DFT results

Within WC, Si_Al (6-fold site) in alumina (Al2O3) [R3m] (1-in-14 replacement) (remark: doubtful: it includes the strain energy of another functional's geometry) is found to have a substitutional energy of 4.43 eV.
Within DFT (r2SCAN), As_S in NbMoSSe3 [P3m1] (1-in-4 replacement) (remark: doubtful: it includes the strain energy of another functional's geometry) is found to have a substitutional energy of 2.02 eV.
Within MACE-MPA-0 (machine-learned potential), Te_Sb (site 1 of 7) in Ga4Al3Sb7 [Cm] (1-in-21 replacement) is found to have a substitutional energy of -0.19 eV.
P substituting for S in Ga4Te3S [P3m1] (1 in 4) was studied in WC (remark: doubtful: it includes the strain energy of another functional's geometry), where its substitutional energy equals 1.12 eV.
F_N (next to 3 Nb and 3 Ta) in ordered Ta0.25Nb0.75N [P-6m2] (1-in-16 replacement) was studied in WC (remark: doubtful: it includes the strain energy of another functional's geometry), where its substitutional energy equals 2.72 eV.
Sr_Y in lanthanum yttrium oxide (LaYO3) [R32] (1-in-6 replacement) was studied in DFT (r2SCAN), where its substitutional energy equals 4.40 eV.
Ga substituting for Si (next to 3 Co, 1 Ni and 1 Si) in HfCoNiSi2 [C2/m] (1 in 12) was studied in optB86b-vdW (remark: doubtful: it includes the strain energy of another functional's geometry), where its substitutional energy equals 1.06 eV.
Within PET-OMAD-S+D3(BJ) (machine-learned potential), Se_P in B3 aluminum phosphide (1-in-27 replacement) is found to have a substitutional energy of -0.57 eV.
Cu_Zn (next to 4 Se) in MgZn3S2Se2 [P3m1] (1-in-12 replacement) was studied in MACE-MPA-0+D3(BJ) (machine-learned potential), where its substitutional energy equals 1.50 eV.
Within DFT (r2SCAN), F substituting for O (next to 1 Hf and 2 W) in HfW2TiO8 [Cmmm] (1 in 16) is found to have a substitutional energy of -0.25 eV.
Within PET-OMat-S (machine-learned potential), Cr_V in VFeCoGe [F-43m] (1-in-8 replacement) is found to have a substitutional energy of 0.64 eV.
Within PET-OMAD-S (machine-learned potential), Ti_Zr in zirconium nitride (ZrN) [P63/mmc] (1-in-18 replacement) is found to have a substitutional energy of 0.52 eV.
Se substituting for F in PbFCl [Pmmn] (under -2% of biaxial strain in the (100) plane, 1 in 8) was studied in r²SCAN+rVV10 (remark: doubtful: it includes the strain energy of another functional's geometry), where its substitutional energy equals 5.92 eV.
B substituting for C (site 2 of 3) in SiGe5C6 [P31m] (1 in 18) was studied in AM05 (remark: doubtful: it includes the strain energy of another functional's geometry), where its substitutional energy equals 0.90 eV.
As substituting for Se (next to 3 Ga) in In3GaTe2Se2 [P3m1] (1 in 8) was studied in PBE+D3(BJ), where its substitutional energy equals 0.97 eV.
Pb_Bi in Bi2Sb2SeTe5 [P-1] (1-in-6 replacement) was studied in PBE+D3(BJ) (remark: doubtful), where its substitutional energy equals 0.12 eV.
Within DFT (LDA), Ge_Ga (site 1 of 3) in ordered Ga0.375Al0.625N [Cm] (1-in-6 replacement) (remark: doubtful) is found to have a substitutional energy of 2.77 eV.
Bi substituting for Ti in Hf3TiN2 [Cc] (1 in 6) was studied in PET-OMat-S (machine-learned potential), where its substitutional energy equals 3.75 eV.
Within DFT (PBE), Ga_Si in α-cristobalite silica (1-in-8 replacement) is found to have a substitutional energy of 5.63 eV.
Within DFT (r2SCAN), Zr_Al in GaAlO3 [R32] (1-in-8 replacement) is found to have a substitutional energy of 2.58 eV.
Within DFT (PBE), Al_Sn in ZrPdSn [F-43m] (1-in-8 replacement) is found to have a substitutional energy of 0.78 eV.
Zn substituting for Al (next to 9 Al and 3 Mo) in MoAl5 [P-1] (1 in 30) was studied in PET-OMat-S (machine-learned potential), where its substitutional energy equals 0.40 eV.
Within DFT (PBE), Ga_Al in ordered AlAs0.5P0.5 [P-4m2] (1-in-16 replacement) is found to have a substitutional energy of 0.37 eV.
Within PET-OMat-S (machine-learned potential), Mg substituting for Al (site 1 of 2) in Hg3Al2S6 [R3] (1 in 6) is found to have a substitutional energy of 0.32 eV.
Within rSCAN, P_Si (next to 1 C) in Si7C [P-43m] (1-in-28 replacement) (remark: doubtful: it includes the strain energy of another functional's geometry) is found to have a substitutional energy of 0.27 eV.
Sc substituting for V (site 2 of 2) in V3CrO8 [Cmmm] (1 in 6) was studied in DFT (r2SCAN) (remark: doubtful: it includes the strain energy of another functional's geometry), where its substitutional energy equals -1.97 eV.
Mn substituting for Ti in TiTaC2 [R-3m] (1 in 7) was studied in PET-OMat-S (machine-learned potential), where its substitutional energy equals 2.92 eV.
Ca_Ag in B1 silver iodide (1-in-16 replacement) was studied in PET-OMat-S (machine-learned potential), where its substitutional energy equals -3.02 eV.
Within DFT (PBEsol), La_Zr in rutile-type zirconia [P42/mnm] (1-in-8 replacement) is found to have a substitutional energy of 3.27 eV.
Within DFT (r2SCAN), P_O (next to 1 Nb and 1 Ta) in TaNbO5 [P21/m] (1-in-20 replacement) (remark: doubtful: it includes the strain energy of another functional's geometry) is found to have a substitutional energy of 6.49 eV.
Fe substituting for Sn in SnSi2Ge3 [P3m1] (1 in 4) was studied in PET-OMat-S (machine-learned potential), where its substitutional energy equals 1.01 eV.
In_Zn in MgZn2Te3 [Imm2] (1-in-10 replacement) was studied in PET-OMat-S (machine-learned potential), where its substitutional energy equals 0.74 eV.